compound & case & theory & remark & stable charge state at the Si VBM [e] & q at EF = E_CBM of Si [e] \\
\hline
a regular Si-Si bond with added H near the interface of nitrided SiO2 on Si(001) & 1.2 Å into the Si from interface 1 & HISS & one site in one model; shallow levels aren't counted; the defect moves or rebonds away from this site & 1 & -1 \\
interstitial H near the interface of HfO2/SiO2 on Si(110) & 5.2 Å into the amorphous HfO2 from interface 3, the second interface of SiO2 with HfO2, bonded to 1 O at charge +1, bonded to 2 Hf at charge -1 & TASK & one site in one model; shallow levels aren't counted; its depth differs with its charge & 1 & -1 \\